First-principles data

MgCo (P4/mmm) by PBEsol -> net magnetic moment μ 0.50 μ_B/atom